{"formula": "H in Ti-doped Cu (50 ppm Ti, 168 °C, −1.5 GPa)", "xc": "PBE with harmonic transition-state theory and trapping", "remark": "positive pressure is hydrostatic tension", "log10 of the apparent diffusion coefficient in m²/s": -10.58, "decimal logarithm of the permeability coefficient Φ in mol s⁻¹ m⁻¹ Pa^(−½)": -16.45}
{"formula": "H in Ir-doped Rh (2000 ppm Ir, 150 °C, −1.5 GPa)", "xc": "PBE with harmonic transition-state theory and trapping", "remark": "positive pressure is hydrostatic tension", "log10 of the apparent diffusion coefficient in m²/s": -12.23}
{"formula": "hydrogen dissolved in Al alloyed with 2000 ppm Y at 150 °C", "xc": "PBE with harmonic transition-state theory and trapping", "log10 of the apparent diffusion coefficient in m²/s": -9.378}
{"formula": "hydrogen dissolved in Mo alloyed with 1000 ppm Sc at 150 °C", "xc": "PBE with harmonic transition-state theory and trapping", "log10 of the apparent diffusion coefficient in m²/s": -9.419}
{"formula": "H in Cu-doped Rh (8000 ppm Cu, 145 °C, +0.7 GPa)", "xc": "PBE with harmonic transition-state theory and trapping", "remark": "positive pressure is hydrostatic tension", "log10 of the apparent diffusion coefficient in m²/s": -12.19, "decimal logarithm of the permeability coefficient Φ in mol s⁻¹ m⁻¹ Pa^(−½)": -14.95}
{"formula": "H in W with 20 ppm Ru at 300 °C", "xc": "PBE with harmonic transition-state theory and trapping", "log10 of the apparent diffusion coefficient in m²/s": -8.451, "decimal logarithm of the permeability coefficient Φ in mol s⁻¹ m⁻¹ Pa^(−½)": -17.51}
{"formula": "deuterium dissolved in Pd with 1000 ppm of vacant lattice sites under −1 GPa at 180 °C", "xc": "PBE with harmonic transition-state theory and trapping", "remark": "positive pressure is hydrostatic tension", "log10 of the apparent diffusion coefficient in m²/s": -9.706}
{"formula": "H in Ti-doped Rh (10000 ppm Ti, 150 °C, +0.75 GPa)", "xc": "PBE with harmonic transition-state theory and trapping", "remark": "positive pressure is hydrostatic tension", "log10 of the apparent diffusion coefficient in m²/s": -12.06, "decimal logarithm of the permeability coefficient Φ in mol s⁻¹ m⁻¹ Pa^(−½)": -14.85}
{"formula": "hydrogen dissolved in W alloyed with 20 ppm Hf at 270 °C", "xc": "PBE with harmonic transition-state theory and trapping", "log10 of the apparent diffusion coefficient in m²/s": -8.530, "decimal logarithm of the permeability coefficient Φ in mol s⁻¹ m⁻¹ Pa^(−½)": -18.07}
{"formula": "hydrogen dissolved in W alloyed with 20 ppm Os at 280 °C", "xc": "PBE with harmonic transition-state theory and trapping", "log10 of the apparent diffusion coefficient in m²/s": -8.491, "decimal logarithm of the permeability coefficient Φ in mol s⁻¹ m⁻¹ Pa^(−½)": -17.87}